At the r2SCAN level, AgHgVO4 (Imma, orthorhombic) shows a formation energy from the elements of -1.41 eV atom⁻¹. According to r2SCAN+U, Ti3V2W(PO4)6 (R3, rhombohedral) has a formation energy from the elements of -2.65 eV atom⁻¹. According to r2SCAN+rVV10, LiTlBaMgCrO4(PO4)2 (P-3) has a formation energy from the elements of -2.37 eV atom⁻¹. At the r2SCAN+rVV10 level, MgIn2S4 (Fd-3m) shows a formation energy from the elements of -1.06 eV atom⁻¹. At the r2SCAN level, FeRh (P4/nmm, tetragonal) shows a formation energy from the elements of -0.11 eV atom⁻¹. According to r2SCAN, ScNbFeAl3 (R-3m, rhombohedral) has a formation energy from the elements of -0.41 eV atom⁻¹. At the r2SCAN level, Co3Ni4ZnGa4 (P4/mmm, tetragonal) shows a formation energy from the elements of -0.25 eV atom⁻¹. According to HSE06, Zn16Hf15WO48 (R3, rhombohedral) has a formation energy from the elements of -2.65 eV atom⁻¹.